Computed values

At the DFT-r2SCAN level, NdCu9Sn4 (space group I4/mcm) shows a density of electronic states at εF of 0.22 per eV per atom. According to DFT-r2SCAN, Ag7Au3Zn (space group P3m1) has a density of electronic states at εF of 0.21 per eV per atom. At the DFT-r2SCAN level, Sc2Rh5AuB2 (space group P4/mbm) shows a density of electronic states at εF of 0.46 per eV per atom. At the DFT-r2SCAN level, La2ZnAl7 (space group P4mm) shows a density of electronic states at εF of 0.47 per eV per atom. According to DFT-r2SCAN, MgHfPdAu (space group F-43m) has a density of electronic states at εF of 0.50 per eV per atom. According to DFT-r2SCAN, Ca2RuAl3 (space group P6_3/mmc) has a density of electronic states at εF of 0.62 per eV per atom. According to DFT-r2SCAN, TaMn3Pt12 (space group P4/mmm) has a density of electronic states at εF of 0.64 per eV per atom. At the DFT-r2SCAN level, Nb18P3O50 (space group P1) shows a density of electronic states at εF of 0.13 per eV per atom. According to DFT-r2SCAN, SrPd2As (space group Pnma) has a density of electronic states at εF of 0.45 per eV per atom. According to DFT-r2SCAN, Ni2Bi3Te (space group C2/m) has a density of electronic states at εF of 0.38 per eV per atom. According to DFT-r2SCAN, Ag6InO8Cl (space group Fm-3m) has a density of electronic states at εF of 0.50 per eV per atom. At the DFT-r2SCAN level, Sc2Pt4InSi (space group Amm2) shows a density of electronic states at εF of 0.24 per eV per atom. According to DFT-r2SCAN, Ni3Al2B2 (space group Cmmm) has a density of electronic states at εF of 0.26 per eV per atom. At the DFT-r2SCAN level, Y2CoSi (space group P2_1/m) shows a density of electronic states at εF of 0.49 per eV per atom. According to DFT-r2SCAN, VPd6Cu2 (space group C2/m) has a density of electronic states at εF of 0.65 per eV per atom. According to DFT-r2SCAN, Cr5MnIr6 (space group Immm) has a density of electronic states at εF of 1.14 per eV per atom. At the DFT-r2SCAN level, MnPt9Cu2 (space group P4/mmm) shows a density of electronic states at εF of 0.82 per eV per atom. According to r²SCAN+rVV10, Pt5RhSe12 (space group C2/m) has a density of electronic states at εF of 0.20 per eV per atom. According to DFT-r2SCAN, CrFe14Ge (space group Cmmm) has a density of electronic states at εF of 0.62 per eV per atom. According to DFT-r2SCAN, CaAg2In (space group P6_3/mmc) has a density of electronic states at εF of 0.39 per eV per atom. At the DFT-r2SCAN level, Hf3MnFe2 (space group P4/mmm) shows a density of electronic states at εF of 0.67 per eV per atom. According to DFT-r2SCAN, GdRh3C (space group Pm-3m) has a density of electronic states at εF of 0.11 per eV per atom. According to DFT-r2SCAN, Mn3RhSe6 (space group R3) has a density of electronic states at εF of 0.26 per eV per atom. At the DFT-r2SCAN level, Mg2NiPt (space group I4/mmm) shows a density of electronic states at εF of 0.24 per eV per atom. According to DFT-r2SCAN, UNi4Zn (space group F-43m) has a density of electronic states at εF of 1.06 per eV per atom. At the r²SCAN+rVV10 level, Y8CuTe4Se3 (space group R-3m) shows a density of electronic states at εF of 0.55 per eV per atom. According to DFT-r2SCAN, RhSn4 (space group Ccce) has a density of electronic states at εF of 0.40 per eV per atom. According to DFT-r2SCAN, Ca3Au5 (space group P-62m) has a density of electronic states at εF of 0.30 per eV per atom. At the DFT-r2SCAN level, Sc3Ag3Ge2Si (space group P-62m) shows a density of electronic states at εF of 0.15 per eV per atom. According to DFT-r2SCAN, Sc3PdSn3 (space group C2/m) has a density of electronic states at εF of 0.46 per eV per atom. At the DFT-r2SCAN level, VMn2NiP2 (space group Pmc2_1) shows a density of electronic states at εF of 0.14 per eV per atom. According to DFT-r2SCAN, Zn3GaO4 (space group I-42m) has a density of electronic states at εF of 0.098 per eV per atom.